Calculated properties

Task: estimate the HSE result for the (11-20) surface of FeIr2Pd (R-3m) (5.4 Å film).
Answer: net spin moment 1.31 Bohr magnetons per atom

Task: estimate the r²SCAN result for a (1 1 0) slab of AlPdCoSc (F-43m) (thickness t = 6.5 Å).
Answer: net spin moment 0.25 Bohr magnetons per atom

Task: estimate the mBEEF result for the (100) surface of CuZrF6 (C2/m) (8.6 Å film).
Answer: net spin moment 0.12 Bohr magnetons per atom

Task: estimate the GGA-PBEsol result for the (100) surface of TaCo3 (I4/mmm) (5.4 Å film).
Answer: net spin moment 0.64 Bohr magnetons per atom